DFT results

cubic La₂AuGe in Fm-3m / r²SCAN / mean atomic volume: 27 Å3/atom
(010) monoclinic Sc₂MnFeCGe₂ surface in Cm, 5.5 Å thick film / PBEsol / calculated electronic band gap: 0.0 eV
rhombohedral Ta₃V₃Rh₂ in R32 / HISS (remark: doubtful: the average over energy may be far from the value at the Fermi level itself, and can even change the other way) / electronic density of states near the Fermi level (within about 0.4 eV): 0.389 states/eV per atom
(100) orthorhombic Ti₂RuCoSi₂ surface in Pmn2₁, 7.6 Å thick film / HSE06 / electron work function: 4.4 eV
monoclinic In₃GaAl₄As₈ in Cm, Si_In defect (site 3 of 3), 1 out of 6 / PBEsol (remark: doubtful) / net spin magnetic moment per cell: 0.364 μB / maximum site-projected spin moment: 0.055 μB
monoclinic Ba₂Cu₂SSe₂ in C2/m, neutral Se_S defect, 28-atom supercell / r²SCAN / calculated largest spacing between adjacent energy levels near the Fermi level: 1.274 eV / calculated energy separation between the highest filled and lowest empty states: 1.274 eV
(100) orthorhombic Pb₂SeTe surface in Pmn2₁, 11.4 Å thick film / HSE06 / mean distance to the closest neighbouring atom: 2.913 Å / film thickness measured between the outermost atomic centers: 9.156 Å / shortest interatomic contact: 2.713 Å
trigonal GaAlP₂ in P3m1, neutral Va_P defect (next to 3 Al and 1 Ga), 36-atom supercell, referenced to the pure elements / r²SCAN / ΔE_f: 4.4 eV
MnIr3 in I4/mmm, neutral Mn vacancy, 32-atom cell / r²SCAN / electronic density of states near the Fermi level (within about 0.4 eV): 0.807 states/eV per atom / DOS spin polarization near E_F: 2.12 % / net spin magnetic moment per cell: 4.019 μB / maximum site-projected spin moment: 3.645 μB
scheelite-type ScVO₄, Cd_V defect, 1 out of 4 / MS-B86bl / net spin magnetic moment per cell: 1 μB / maximum site-projected spin moment: 0.614 μB
monoclinic Cs₂TlH₃F₆ in C2/m / PBEsol (remark: doubtful) / m_e*: 1.99 m0
(11-20) rhombohedral BaAu₃Si surface in R3m, 10.1 Å thick film / HSE06 (remark: doubtful: the cells may differ in a second way, such as a distortion that only some of them made, so their differences needn't come from the stated change) / electronic density of states near the Fermi level (within about 0.2 eV): 0.481 states/eV per atom
(010) orthorhombic CaMgAuIn surface in Cmc2₁, 10.4 Å thick film / PBEsol / surface energy σ: 0.8 J m-2
GaTaO4 in I41md, (110) surface, 11.6 Å film / LDA / ionisation energy: 8.3 eV
cubic V₃Al₂C in P4₁32, N_C defect, 1 out of 4 / PBEsol / ΔE_sub: -1.6 eV
monoclinic Mg₂Hg₈SeS₇Te₂ in C2 / r²SCAN / energy relative to the composition-weighted average of MgHg₄S₄Te and MgHg₄Se₄Te in their I-4m2 forms: -4.937 meV per atom